Formula	Space group	Case	Functional	Remark	Result
Mg₃Zn₂CdSe₃Te₃	No. 8	-	hybrid DFT (HSE06)	-	E_f -0.98 eV per atom
V₃Ru(110) slab	No. 225	thickness t = 10.4 Å	PET-OMAD-S (machine-learned potential)	-	surface energy per unit area 2.90 J/m2
ScHfIr₂(110) slab	No. 123	thickness t = 11.0 Å	vdW-DF-cx	doubtful: it includes the strain energy of another functional's geometry	surface energy per unit area 2.20 J/m2
Li₂InSbSe₄(100) slab	No. 119	thickness t = 13.9 Å	DFT (LDA)	-	calculated band gap 0.00 eV
TiS₃ (titanium trisulfide)	No. 11	Pt_S center (site 1 of 3), site fraction 1/24	PET-OMat-S (machine-learned potential)	doubtful: it includes the strain energy of another functional's geometry	energy of substitution 1.06 eV
In₂S₂Se	-	two-dimensional (2D) nanosheet	r2SCAN+SOC	-	ionization potential 6.79 eV
SrCu₂Se₂	No. 164	Vac_Cu[0] center, supercell size: 45 atoms, reference: pure elements	hybrid DFT (HSE06)	doubtful: it includes the strain energy of another functional's geometry	E_f 0.91 eV
TaNi	P4/nmm	(001) surface, 5.8 Å film	PBEsol+DMFT	-	largest screened d-shell local moment in the paramagnetic phase 0.054 μB; max. instantaneous d moment 1.061 μB; quasiparticle mass enhancement factor m*/mb 1.074
La₆IrSn₂	No. 189	-	HISS	-	calculated band gap 0.00 eV
In4As3Sb	P-4m2	Sn substituting for As (site 2 of 2), 1 in 12	DFT (r2SCAN)	-	energy of substitution 1.46 eV
CsRu2As2	I4/mmm	(101) surface, 7.7 Å film	SevenNet-l3i5 (machine-learned potential)	-	surface energy per unit area 0.85 J/m2
LaMn7O12	Im-3	Sn substituting for Mn (4-fold site), 1 in 14	PBEsol+U	-	density of states N(E) averaged over approximately EF ± 0.4 eV 0.151 states/eV per atom; spin polarisation of the electronic states near the Fermi level 100 %; net magnetic moment of the simulation cell (spin only) 53 μB; maximum local spin moment 4.133 μB
Fe₁₂Co₃Ni	No. 221	-	DFT-PBEsol	-	volume 11.0 Å3/atom
Zr3Ni2Si4	C2/m	neutral Zr vacancy (12-fold site), 27-atom cell	DFT (r2SCAN)	-	density of states N(E) averaged over approximately EF ± 0.4 eV 0.464 states/eV per atom
NiAs-type IrSn	-	Mn_Ir center, 16.7% Mn substitution	PBEsol+SOC	-	density of states N(E) averaged over approximately EF ± 0.4 eV 0.560 states/eV per atom; net magnetic moment of the simulation cell (spin only) 3.555 μB; maximum local spin moment 3.443 μB; maximum magnitude of the site-projected orbital moment 0.029 μB
Sc₆PtSe₅(010) slab	No. 12	thickness t = 11.5 Å	hybrid DFT (HSE06)	-	ionization potential 3.07 eV
HfTa₅W₆	No. 12	Nᵢ[0] center, supercell size: 24 atoms, reference: pure elements	MACE-MPA-0 (machine-learned potential)	-	E_f -1.85 eV
Ba4Mg4AlGa3	I4mm	-	WC	doubtful: it includes the strain energy of another functional's geometry	E_f -0.34 eV per atom
BaAg2SiSe2Te2	C2	(100) surface, 14.7 Å film	vdW-DF-cx	doubtful: the cells may differ in a second way, such as a distortion that only some of them made, so their differences needn't come from the stated change	ionization potential 5.03 eV
ZrAuCu4	F-43m	neutral Cu-on-Au antisite, 24-atom cell, from the pure elements	r2SCAN+SOC	-	E_f 0.98 eV
HfFeGe	No. 139	-	SevenNet-0 (machine-learned potential)	-	elastic constant C44 43.09 GPa; Hill-averaged Poisson ratio 0.372
Ta₃W₂Mo	No. 65	Vac_W[0] center (site 3 of 3), supercell size: 36 atoms, reference: pure elements	DFT (r2SCAN)	-	E_f 3.32 eV
TaCu₂Al(110) slab	No. 99	thickness t = 4.0 Å	WC	-	workfunction 4.20 eV
Rh₂Sn(001) slab	No. 62	thickness t = 12.0 Å	SOGGA	doubtful: it includes the strain energy of another functional's geometry	surface energy per unit area 1.97 J/m2